| Formula | System | Method | Remark | Result |
|---|---|---|---|---|
| adsorbate-free Ta(110) | surface Ta atom (bonded to 10 Ta, and to F of the adsorbate; 0.1 Å above the adsorbate-free surface's top heavy atom; one of 5 alike) beside reacted SF6 (split into FS (on Ta) and 5 × F (on Ta)), coverage 0.81 × 10¹⁴ cm⁻² | PBEsol ΔSCF on r²SCAN+rVV10 geometries | its lab check passed, but had no case like this; other products may be lower | Ta 4f7/2 binding energy (referenced to the Fermi level, calibrated to one measured line) 22.22 eV; Ta 4f7/2 BE shift from the substrate signal 0.65 eV |
| bare θ-TaN(0001), ending in Ta | surface Ta atom (bonded to 3 N, and to F of the adsorbate; 0.1 Å above the adsorbate-free surface's top heavy atom; one of 5 alike) beside reacted MoF6 (split into F4Mo (on Ta) and 2 × F (on Ta)), coverage 1.12 × 10¹⁴ cm⁻² | r²SCAN ΔSCF on r²SCAN+rVV10 geometries | its lab check passed, but had no case like this; the surface is metastable, as it has a lower form; its calibration, in a metal, may not carry over; other products may be lower | Ta 4f7/2 binding energy (referenced to the Fermi level, calibrated to one measured line) 23.08 eV |